{"formula": "triclinic MgMn4O4F6", "sg": "P1", "xc": "r²SCAN+U", "hole mass 19° off the a-axis [m₀]": 10, "hole effective mass at 19° from the c* axis [m₀]": 17, "hole mass 21° off the (010) normal [m₀]": 27}